DFT results

According to rigid-ion Morse (force field), a (11-20)-oriented surface of ordered Mg0.75Zn0.25O (R-3m) (6.0 Å thick film) has a surface formation energy of 1.98 J m-2.
According to DFT (PBE), an atomically thin sheet of Ge2NCl (Pmn21) (2L) has a calculated bandgap energy of 0.90 eV.